Simulation summary

HSE06 gives the S_O-V_O associate in monoclinic hafnia (space group P21/c, no. 14) (3-fold Hf-coordinated O site (mean distance 2.08 Å) and 3-fold Hf-coordinated O site (mean distance 2.08 Å), total magnetic moment 1 μB for q = +1 and 0 μB for q = 0, metastable configuration for q = 0) (remark: the host also self-traps holes; such energies were too low in their lab check) a photon energy of vertical emission on hole capture at charge 0, if radiative of 3.54 eV and a vertical photoionisation energy for hole release from charge state +1 of 5.33 eV.
HSE06 predicts that a Sn_Zr center in monoclinic zirconium dioxide (total spin moment of 0 μB in the 0 charge state and 1 μB in the -1 charge state) (remark: one charge is never the lowest (negative U); the host also self-traps holes; such energies were too low in their lab check) has a photon energy of vertical emission on hole capture at charge -1, if radiative of 3.34 eV.